Simulation summary

C, P substituting for C in a sheet, 1 in 32 by r²SCAN => electron affinity 4.06 eV
(0 1 0)-oriented ordered Ge0.75Sn0.25 surface (P21/m, no. 11), 8.2 Å film, hydrogen-capped by r²SCAN => electron affinity 3.43 eV
(1 1 0)-oriented chalcopyrite silver indium diselenide surface, 6.6 Å film by PBEsol+D3(BJ) => electron affinity 4.41 eV
rutile HfO2 (P42/mnm), (001) surface, 8.0 Å film by GGA-PBEsol => electron affinity 1.99 eV; vs observed: HfO2 (phase not stated): electron affinity 2.5 eV
(0 1 0)-oriented ordered Cd0.5Zn0.5O surface (Pmc21, no. 26), 12.0 Å film by GGA-PBEsol => electron affinity 5.19 eV
AgCl (silver(I) chloride), film with its surfaces parallel to the (001) planes, about 11 Å thick, with Li for the outermost Ag by r2SCAN+rVV10 => electron affinity 2.93 eV
SnBiSbTe4 (R3m), sheet, 1 layer by rev-vdW-DF2 => electron affinity 4.47 eV
PtSSe, sheet by optB88-vdW (remark: doubtful) => electron affinity 5.02 eV
(0 1 0)-oriented ordered Sn0.5Ge0.5 surface (P21/m, no. 11), 6.6 Å film, hydrogen-capped by DFT-LDA => electron affinity 3.86 eV
ordered In0.5Ga0.5S (P-3m1, no. 164), isolated sheet, 4 layers by DFT-LDA => electron affinity 4.83 eV
quartz (silicon dioxide) (P3221, no. 154), (0001)-oriented surface, 7.3 Å film by HSE06@PBE => electron affinity 4.34 eV; vs observed: SiO2 (amorphous): electron affinity 0.9 eV (298 K)
(11-20)-oriented TlYS2 surface (R-3m, no. 166), 5.9 Å film by GGA-PBEsol => electron affinity 3.38 eV
(0001)-oriented quartz-type germanium oxide surface, 11.4 Å film by HSE06@PBE => electron affinity 4.25 eV
ZrGeO4 (zirconium germanate) (C2/m, no. 12), (1 0 0)-oriented surface, 16.9 Å film by r²SCAN => electron affinity 2.85 eV
Mo4SeS3Te4, isolated sheet by DFT-LDA (remark: doubtful) => electron affinity 4.87 eV
(11-20)-oriented hexagonal lithium phosphide surface (P63/mmc, no. 194), 8.5 Å film by HSE06@PBE => electron affinity 2.80 eV
MgO (Fm-3m), (001) surface, 6.4 Å film by HSE => electron affinity 1.54 eV; vs observed: MgO (Fm-3m): electron affinity 1 eV
chalcopyrite MgSiN2 (I-42d), (110) surface, 9.8 Å film by r²SCAN => electron affinity 2.47 eV
(0 1 0)-oriented TiGeO4 surface (Cmmm, no. 65), 16.3 Å film by BLYP => electron affinity 6.29 eV
(11-20)-oriented NaGeN surface (P63mc, no. 186), 9.3 Å film by GGA-PBE => electron affinity 2.15 eV
(10-10)-oriented wurtzite magnesium telluride surface, 16.0 Å film by DFT-LDA => electron affinity 3.81 eV
ordered W0.5Mo0.5Te2, isolated sheet by r²SCAN => electron affinity 3.64 eV
NiO8ICl (R3, no. 146), isolated sheet, 1 layer by rVV10 (remark: doubtful) => electron affinity 7.19 eV
Bi3SbO2S4, sheet by r²SCAN (remark: doubtful) => electron affinity 3.42 eV